First-principles data

r2SCAN meta-GGA gives monoclinic intermetallic MoRu₂ [C2/m] (+3% strain along the [100] axis, no transverse cell relaxation) a near-Fermi-level density of states (DOS, window half-width ≈ 0.2 eV) of 0.811 states/eV per atom, an elastic strain energy of 19.04 meV/atom and a uniaxial stress σ (positive in tension) of 13.73 GPa.

r2SCAN+rVV10 predicts that hexagonal Fe₄ZnGaN₂ (iron zinc gallium nitride) [P6̄m2] has a near-Fermi-level density of states (DOS, window half-width ≈ 0.2 eV) of 0.424 states/eV per atom, a spin polarisation of the electronic states near the Fermi level of -9.32 % and a maximum site-projected spin moment of 2.654 μB.

AM05 gives cubic AsTe [Fm3̄m] a near-Fermi-level density of states (DOS, window half-width ≈ 0.2 eV) of 0.505 states/eV per atom and a mean carrier speed at the Fermi energy of 15.67 10⁵ m/s.

r2SCAN meta-GGA gives tetragonal ZrTiMoN₃ (zirconium titanium molybdenum nitride) [I4mm] a near-Fermi-level density of states (DOS, window half-width ≈ 0.2 eV) of 0.464 states/eV per atom.

BEEF-vdW gives monoclinic SrO₄ (strontium superoxide) [P2/m] (remark: doubtful: a missing or small moment may come from starting with too little spin, or none) a near-Fermi-level density of states (DOS, window half-width ≈ 0.2 eV) of 1.517 states/eV per atom.

optB86b-vdW predicts that orthorhombic intermetallic V₂CoGa [Immm] has a near-Fermi-level density of states (DOS, window half-width ≈ 0.2 eV) of 0.926 states/eV per atom and a mean carrier speed at the Fermi energy of 2.489 10⁵ m/s.

DFT-LDA gives orthorhombic MgCrMn₂B₄ (magnesium chromium manganese boride) [Pmmm] a near-Fermi-level density of states (DOS, window half-width ≈ 0.2 eV) of 0.459 states/eV per atom.

optB88-vdW predicts that CoNi5In2 [I4/mmm] has a near-Fermi-level density of states (DOS, window half-width ≈ 0.2 eV) of 1.101 states/eV per atom, a spin polarisation of the electronic states near the Fermi level of -67.47 % and a maximum site-projected spin moment of 1.277 μB.

PBEsol+U+SOC predicts that orthorhombic Eu₂BiSb₂ (europium bismuth antimonide) [Immm] (+2% uniaxial deformation along [010]) has a near-Fermi-level density of states (DOS, window half-width ≈ 0.2 eV) of 0.472 states/eV per atom, a maximum site-projected spin moment of 6.694 μB and a maximum magnitude of the site-projected orbital moment of 0.040 μB.

v2-sregTM predicts that rhombohedral intermetallic BaMgAgGa [R3m] has a near-Fermi-level density of states (DOS, window half-width ≈ 0.2 eV) of 0.676 states/eV per atom and a mean carrier speed at the Fermi energy of 3.404 10⁵ m/s.

PBEsol+SOC gives tetragonal intermetallic URuGa₅ [P4/mmm] (+3.6% shear, axes [110] and [001]) (remark: not the ground state; doubtful) a near-Fermi-level density of states (DOS, window half-width ≈ 0.2 eV) of 0.932 states/eV per atom, a maximum site-projected spin moment of 0.652 μB and a maximum magnitude of the site-projected orbital moment of 0.592 μB.

r2SCAN meta-GGA gives rhombohedral VMn₂GaO₆ (vanadium manganese gallium oxide) [R3] ((0001) plane strained biaxially by +1.6%, remaining dimensions unchanged) a near-Fermi-level density of states (DOS, window half-width ≈ 0.2 eV) of 0.268 states/eV per atom, a spin polarisation of the electronic states near the Fermi level of 100 %, a maximum site-projected spin moment of 4.173 μB, an elastic strain energy of 7.129 meV/atom and an average in-plane stress (σ_xx + σ_yy)/2 (tensile > 0) of 6.926 GPa.

MS0 gives Hf3FeIr2 [P4/mmm] (on the lattice of Hf3FeCo2) a near-Fermi-level density of states (DOS, window half-width ≈ 0.2 eV) of 0.697 states/eV per atom, a spin polarisation of the electronic states near the Fermi level of 21.60 % and a maximum site-projected spin moment of 1.213 μB.

DFT (PBEsol) predicts that monoclinic CoPtIr₂Si₄ (cobalt platinum iridium silicide) [Pm] has a near-Fermi-level density of states (DOS, window half-width ≈ 0.2 eV) of 0.253 states/eV per atom.

HSE06 hybrid DFT predicts that hexagonal intermetallic NaMg₅ [P6/mmm] (at the lattice parameters of SrMg₅) has a near-Fermi-level density of states (DOS, window half-width ≈ 0.2 eV) of 0.404 states/eV per atom, a Hill-averaged shear modulus G_H of 18.22 GPa, an E_Hill of 43.05 GPa, an elastic constant C11 of 38.85 GPa, an elastic constant C12 of 9.65 GPa and an elastic constant C13 of 11.73 GPa.

r2SCAN meta-GGA gives rhombohedral HfZrV₂N₄ (hafnium zirconium vanadium nitride) [R3m] a near-Fermi-level density of states (DOS, window half-width ≈ 0.2 eV) of 0.570 states/eV per atom.